## gamma-molybdenum monocarbide, ruthenium-on-molybdenum substitution, site fraction 1/18
r2SCAN results
density of states within about 0.4 eV of the Fermi energy: 0.194 states/eV per atom

## ThSi2-type yttrium disilicide, hafnium-on-yttrium substitution, site fraction 1/10
HSE06 results
density of states within about 0.4 eV of the Fermi energy: 0.332 states/eV per atom